LDA predicts that HfZr3 (P63/mmc) has a density of states within about 0.4 eV of the Fermi level of 1.028 states/eV per atom. r2SCAN gives a Zr_Nb center in Ti5NbN6 (P-3m1) (substituted fraction x = 1/4) a density of states within about 0.4 eV of the Fermi level of 0.412 states/eV per atom. PBEsol gives a neutral V_Ni center in Cu7Ni (Fm-3m) (cell size N_atoms = 32) a density of states within about 0.4 eV of the Fermi level of 0.385 states/eV per atom. LDA predicts that an In_Ag center in 2H-silver (In doping level: 4.17%) has a density of states within about 0.4 eV of the Fermi level of 0.297 states/eV per atom. PBEsol gives a Sc_Zr center in ZrAg (R-3m) (substituted fraction x = 1/16) a density of states within about 0.4 eV of the Fermi level of 0.926 states/eV per atom. PBE+D3(BJ) predicts that a neutral Se interstitial in ZrTiSe4 (P2/m) (24-atom cell) has a density of states within about 0.4 eV of the Fermi level of 0.380 states/eV per atom. r2SCAN predicts that a neutral V_Co center in RhCo (R-3m) (cell size N_atoms = 32) has a density of states within about 0.4 eV of the Fermi level of 1.031 states/eV per atom, a spin polarisation near the Fermi level of -56.83 %, a net spin moment of the cell of 41.77 μB and a largest spin moment on one atom of 2.180 μB. PBEsol predicts that a Sn_Sb center (4-fold site) in In3GaAs2Sb2 (Pm) (Sn doping level: 12.5%) has a density of states within about 0.4 eV of the Fermi level of 0.382 states/eV per atom. PBE predicts that a Cl_Te center (site 2 of 4) in a sheet of WMoTe4 (substituted fraction x = 1/24) has a density of states within about 0.4 eV of the Fermi level of 0.274 states/eV per atom. r2SCAN gives an As_Si center (site 1 of 7) in SnSi7 (P3m1) (substituted fraction x = 1/28) a density of states within about 0.4 eV of the Fermi level of 0.123 states/eV per atom. LDA gives an atomically thin sheet of NbWTe4 (remark: doubtful) a density of states within about 0.4 eV of the Fermi level of 0.575 states/eV per atom. PBE predicts that tungsten mononitride (10-10) (P63mc) (film 5.0 angstroms in thickness) (remark: doubtful) has a density of states within about 0.4 eV of the Fermi level of 0.788 states/eV per atom.